{"formula": "beta-Ga2O3", "sg": "C2/m", "case": "C on O's site next to a vacancy of O, charge +1, spin 1/2, on the O site with 3 Ga at a mean 1.91 Å and the O site with 4 Ga at a mean 2.01 Å, about Cs symmetry", "xc": "r2SCAN on HSE06 geometries", "remark": "this charge is never the stable one", "total spin population on the C atoms [electrons]": 0.83, "total spin population on the Ga atoms [electrons]": 0.02, "total spin population on the O atoms [electrons]": 0.14}
{"formula": "C54-Si2Ti", "case": "vacancy-assisted diffusion of substitutional Ru on Ti sites, path: the lowest for long-range travel along one line", "xc": "r²SCAN", "remark": "a rival form or path lies close; not checked against measurements", "lowest eigenvalue of the saddle-point elastic dipole tensor relative to the orientation-averaged ground state (positive for lattice expansion) [eV]": -1.2, "intermediate principal component of the activation elastic dipole, saddle point minus orientation-averaged ground state (positive if it expands the crystal) [eV]": 10.0, "largest principal value of the saddle-point elastic dipole tensor relative to the orientationally averaged ground-state dipole tensor (positive for lattice expansion) [eV]": 18.0}
{"formula": "AlN:Mg,Ta (25 and 12.5 cat%, respectively), layered hexagonal structure with the layers fixed flat", "case": "0% biaxial strain relative to the wurtzite phase's (0001) plane, one Al30Mg12Ta6N48 SQS cell", "xc": "LDA", "remark": "not checked against measurements", "a-axis lattice constant [angstrom]": 3.201, "c-axis lattice constant [angstrom]": 4.409}
{"formula": "wurtzite GaN with Mg on 25% of the cation sites and W on 8.33% of the cation sites", "case": "stress-free, one quasi-random Ga32Mg12W4N48 cell", "xc": "r²SCAN", "remark": "not checked against measurements", "square of the thickness-mode electromechanical coupling factor kt [%]": 2.8}
{"formula": "wurtzite GaN alloyed with Zn and Ta at 16.7% and 8.33% of the cation sites, respectively", "case": "single-domain, fully relaxed Ga36Zn8Ta4N48 supercell, one special quasi-random structure", "xc": "GGA-PBEsol", "remark": "not checked against measurements", "elastic stiffness constant C11 [GPa]": 303, "elastic stiffness constant C12 [GPa]": 127, "elastic stiffness constant C13 [GPa]": 100, "elastic stiffness constant C33 [GPa]": 324, "elastic stiffness constant C44 [GPa]": 77}
{"formula": "gas-phase ion-pair formation e⁻ + AlMe3(AsH3) → AlMe3⁻ + AsH3⁺ + e⁻", "xc": "CCSD(T)//ωB97X-D3(BJ)", "remark": "not checked against measurements", "thermochemical threshold at 0 K [eV]": 10.03}
{"formula": "amorphous hydrogenated silicon carbide (a-SiC:H) containing 42 at.% hydrogen (Si40C44H60 model)", "case": "reaction Si-H + HF → Si-F + H2 of one molecule with one Si-H bond, local environment of one 1.5 Å bond selected for low product-state energy: target Si linked to 1 H and 3 C, outgoing H to 1 Si", "xc": "r2SCAN on r2SCAN+rVV10 geometries", "remark": "barely checked against measurements; the glass is a bond-switching model; probably about 0.2 eV too low, to judge by coupled cluster on molecules", "reaction barrier measured from the free molecule and the empty glass [eV]": 1.18, "activation energy relative to the molecule's lowest-energy state next to the bond [eV]": 1.49}
{"formula": "C2H5* dissociation to C2H4* + H* at the (111) surface of nickel", "xc": "harmonic transition-state theory on r2SCAN+rVV10//rev-vdW-DF2", "remark": "the same calculation in rev-vdW-DF2 missed its lab check on barriers", "log10(kf/s⁻¹) at 200 °C": 10.7, "log10(kf/s⁻¹) at 300 °C": 11.0, "log10(kf/s⁻¹) at 400 °C": 11.3, "log10 of the reverse rate constant in s⁻¹ at 300 °C, per site at unit coverages": 7.7}
{"formula": "S in place of one Ru atom 4.2 Å below the Ru(0001) surface", "xc": "BEEF-vdW on rescaled rev-vdW-DF2 geometries", "remark": "the same calculation in rev-vdW-DF2 missed its lab check on pure metals", "E_sub (S from H2S(g) − H2(g), Ru to Ru(s)) [eV]": 1.97}
{"formula": "amorphous Si2N2O surface with 1.7 NH2/nm², 3.4 OH/nm² and 3.4 NH/nm²", "case": "etch step (*NH)(*O)SiF2 + HF(g) + H2O(g) → (*O)SiF3···*NH2 + H2O(g) (HF adding across the Si-N back bond, with H2O as the proton's relay; once the site has reacted with 1 HF), reaction at the Si initially bound to F, F, O and N at 1.58, 1.60, 1.62 and 1.68 Å, respectively, 1.18 nm² slab cell", "xc": "r2SCAN+rVV10", "remark": "not checked against measurements; its edge-sharing tetrahedra may be unusually reactive; one patch of a glass that a learned potential made; one site of one small amorphous model; other bonds change too; the surface is metastable, as it has a lower form", "reaction energy ΔEr (free reactants → free products) [eV]": -0.83, "reaction energy before product desorption (relative to isolated reactants) [eV]": -1.45, "desorption energy of the gas-phase product [eV]": 0.62}
{"formula": "a-Ga-Zn-O (cation ratio Ga:Zn = 5:1)", "case": "O atom (neighbours Ga at 1.86 Å (which has 4 O), Ga at 1.89 Å (3 O), Ga at 1.90 Å (4 O); 2.96 Å from the defect) at an O vacancy (charge +1; the missing O was bonded to 2 Ga and 2 Zn; nearest metals Ga at 1.8 Å, Zn at 2.0 Å, Zn at 2.2 Å, Ga at 2.3 Å and Ga at 3.2 Å)", "xc": "r²SCAN", "remark": "not checked against measurements; a learned potential made the glass; this form is never the stable one in HSE06", "isotropic component of the ¹⁷O hyperfine tensor [MHz]": -69.1, "smallest-magnitude principal value of the ¹⁷O hyperfine tensor [MHz]": -59.9, "intermediate-magnitude principal component of the oxygen-17 hyperfine interaction [MHz]": -60.4, "¹⁷O hyperfine principal value (largest in magnitude) [MHz]": -86.9}
{"formula": "wurtzite GaN alloyed with Zn and Sn at 8.33% and 8.33% of the cation sites, respectively", "case": "single-domain, fully relaxed Ga40Zn4Sn4N48 supercell, one special quasi-random structure", "xc": "r²SCAN", "remark": "the same calculation in r2SCAN+rVV10 missed its lab check", "piezoelectric charge coefficient (d33) [pm/V]": 3.2, "piezoelectric charge coefficient (d31) [pm/V]": -1.6, "piezoelectric charge coefficient (d15) [pm/V]": -3.4, "thin-film piezoelectric coefficient d33,f along c, substrate-clamped [pm/V]": 2.35}
{"formula": "gaseous B(NMe2)2⁻", "case": "singlet, anion of: bis(dimethylamido)boron", "xc": "ωB97X-D3(BJ)", "remark": "the ion is at best metastable", "r(B-N) (center to ligand) [angstrom]": 1.470, "angle subtended at B by two N atoms [deg]": 113}
{"formula": "isolated neutral Al–Bi diatomic system", "case": "lowest-energy electronic solution found, vs. two non-interacting atoms", "xc": "scalar-relativistic Hartree-Fock", "remark": "not checked against measurements", "interatomic potential at 0.25 Å [eV]": 10125.9, "interatomic potential at 0.3 Å [eV]": 6521.6, "interatomic potential at 0.35 Å [eV]": 4418.5, "interatomic potential at 0.4 Å [eV]": 3098.5, "interatomic potential at 0.45 Å [eV]": 2219.3, "interatomic potential at 0.5 Å [eV]": 1621.3}
{"formula": "cubic AlAs", "case": "Si-for-Al substitution (Si_{Al}), charge +1, atom: Al with 4 As at 2.45 to 2.50 Å, 4.0 Å from the defect", "xc": "PBEsol ΔSCF on r2SCAN geometries", "remark": "such values missed their lab check, which had only other elements", "Al 2p binding energy shift with respect to the pristine bulk [eV]": 0.33}
{"formula": "overall reaction MoCl5(g) + (5/6) (CH3)2NNH2(g) = Mo(s) + (5/3) HCN(g) + 5 HCl(g)", "xc": "optB88-vdW//rev-vdW-DF2", "remark": "this method missed its lab check, putting depositions too far uphill", "ΔE_elec of reaction [eV]": 3.37, "Gibbs free energy change at 200 °C for gaseous reactants and products each at 1 bar [eV]": -0.47, "Gibbs free energy change at 300 °C for gaseous reactants and products each at 1 bar [eV]": -1.14, "Gibbs free energy change at 400 °C for gaseous reactants and products each at 1 bar [eV]": -1.81}
{"formula": "the reaction CH3N(CH3)CH2CHN(CH3)CH3* → CH3N(CH3)CH2CN(CH3)CH3* + H* on Co(0001)", "xc": "rev-vdW-DF2", "length of the breaking C-H bond in the transition state [angstrom]": 1.63, "abs(ν_imag) at the TS, rigid slab [cm⁻¹]": 848, "q_ads(TS), net Bader charge [e]": -0.39, "zero-point energy contribution to the forward activation barrier [eV]": -0.14}
{"formula": "pristine W(100)", "case": "one impact of a neutral 15 eV He atom, incident along the normal, on a line that passes 0.19 Å from W 1.5 Å below the top and 0.21 Å from W 4.7 Å below the top, slab at 0 K, depths below the host's highest atom, negative above it", "xc": "r2SCAN molecular dynamics", "remark": "one trajectory, not a mean", "rise in potential energy 79.3 fs into the simulation [eV]": 0.76}
{"formula": "hydroxylated monoclinic HfO2(-111) surface (2.3 terminal OH/nm², 2.3 bridging OH/nm²)", "case": "O atom (in C3H9HfO3; bonded to C and Hf) of the adsorbed product of the step O-H* + Hf(OMe)4 → O-Hf(OMe)3* + MeOH, adsorbate coverage of 0.76 per nm²", "xc": "r2SCAN ΔSCF on r2SCAN+rVV10 geometries", "remark": "not checked against measurements; the product may have lower forms", "O 1s binding energy shift relative to O bonded to C and Hf in gas-phase Hf(OMe)4 [eV]": -0.09, "initial-state part of the O 1s shift (relative to O bonded to C and Hf in gaseous Hf(OMe)4) [eV]": 0.91, "final-state (screening) part of the O 1s shift (relative to O bonded to C and Hf in gaseous Hf(OMe)4) [eV]": -1.00}
{"formula": "Cu3Al", "sg": "Pmmn", "case": "antisite disorder, long-range order parameter 0.00, where 1 is ordered and 0 random", "xc": "r2SCAN on PBEsol geometries", "g(EF), electronic density of states per atom at the Fermi level [states/(eV atom)]": 0.29, "energy per atom relative to the perfect crystal [eV/atom]": 0.066}
{"formula": "B2 AlNi", "sg": "#221", "case": "Ru-for-Al substitution (Ru_{Al})", "xc": "r²SCAN", "remark": "not checked against measurements", "relaxation volume [Å3]": 1.5, "strain derivative of the formation energy under tensile biaxial strain in the (001) plane [meV/%]": -12, "strain derivative of the defect formation energy under uniaxial tension along [100] [meV/%]": -4}
{"formula": "the gas-phase dissociative electron attachment e⁻ + MoO2Cl(OMe) → MoO2Cl + OCH3⁻", "xc": "r2SCAN-D4//ωB97X-D3(BJ)", "remark": "not checked against measurements", "thermochemical threshold at 0 K [eV]": 2.79}
{"formula": "InGaZnO4 (amorphous, low density, 4.75 g/cm³)", "case": "O atom (of a hydroxyl; neighbours In at 2.24 Å (which has 6 O), In at 2.25 Å (6 O), In at 2.25 Å (5 O); H at 0.977 Å; 0.98 Å from the defect) at interstitial H (charge +1; as a hydroxyl; nearest metals In at 2.8 Å, In at 2.8 Å, Ga at 2.8 Å, In at 2.9 Å and Ga at 2.9 Å)", "xc": "HSE06 on r2SCAN geometries", "remark": "such values missed their lab check; a learned potential made the glass", "nuclear quadrupole coupling constant C_Q of ¹⁷O [MHz]": -5.45, "EFG asymmetry parameter η": 0.38}
{"formula": "tetragonal (P42/nmc) HfO2 with Nb on 6.25% of the cation sites and N on 3.12% of the anion sites", "case": "stress-free, one quasi-random Hf30Nb2O62N2 cell", "xc": "r²SCAN", "remark": "the same calculation in r2SCAN+rVV10 missed its lab check; the tetragonal cell has distorted in this method", "energy relative to the polar orthorhombic Pca2_1 phase [meV per formula unit]": 65.7}